HSE06 gives TlPO3 (space group P-31c) a calculated band gap E$_{g}$ of 3.18 eV.
PBE predicts that Nb9Ru7 (space group Pm-3m) has a G of 27.9 GPa and an E of 80 GPa.
r2SCAN gives U$_{3}$ZrN$_{4}$Te$_{2}$ (space group P4/mmm) an atomic volume of 19.2 Å^3/atom.
r2SCAN gives potassium hexafluoroiodate (space group R3) an E$_{f}$ of -2.03 eV/atom.
r2SCAN gives Li2B3N3Se (space group P321) a bulk modulus of 67 GPa.
r2SCAN gives niobium tetrabromide (space group C2/m) a magnetic moment per atom of 0.00 μB per atom.
HSEsol gives Tl$_{2}$CdSnTe$_{4}$ (space group I-42m) a calculated direct gap E$_{g}$^dir of 0.81 eV, a calculated density of 7.50 g/cc and a formation energy with respect to competing phases of -24 meV atom⁻¹.
r2SCAN gives Li$_{7}$Mn$_{2}$Fe$_{7}$O$_{16}$ (space group P1) a calculated band gap E$_{g}$ of 1.37 eV.
PBEsol predicts that Mg$_{3}$Au (space group I4/mmm) has an E$_{f}$ of -0.33 eV/atom.
r2SCAN gives Ni2In-type strontium hydride an E$_{f}$ of -0.62 eV/atom. Measurements on SrH2 (α, PbCl2 type, Pnma) find a formation enthalpy of -177 kJ/mol (298 K).
r2SCAN+rVV10 gives Rb2ReBr6 (space group Fm-3m) a calculated density of 4.93 g/cc and a cohesive energy of the solid of 3.28 eV/atom.
r2SCAN+U+rVV10 predicts that RbCoO2 (space group P21/c) has an E$_{f}$ of -1.36 eV/atom.
HSE06 predicts that Zn$_{2}$AuGaTe$_{4}$ (space group P-42c) has a calculated direct gap E$_{g}$^dir of 0.99 eV.
r2SCAN+rVV10 gives BaPt (space group Fm-3m) (nonmagnetic calculation) an E$_{f}$ of -0.69 eV/atom.
r2SCAN gives MgO$_{2}$H$_{2}$(O$_{2}$) (space group P2$_{1}$/c) (nonmagnetic calculation) an atomic volume of 7.8 Å^3/atom.
r2SCAN predicts that K$_{3}$NiSbO$_{5}$ (space group C2/m) has a calculated density of 4.54 g/cc, a formation energy with respect to competing phases of 92 meV atom⁻¹ and a cohesive energy of the solid of 3.93 eV/atom.